DFT results

Calculations on [WOCl2(OH)2(H2O)]⁻ in aqueous solution (distorted octahedral geometry, doublet spin state) with ωB97M-V/SMD//B3LYP-D4 with no outer waters yield a WBI_min(W–Cl) of 0.55, a max. WBI(W–Cl) of 0.57, a WBI for the terminal W–oxo bond of 1.79, a Wiberg index for the tungsten–hydroxide bond of 0.71 and a W–OH2 Wiberg bond index of 0.18.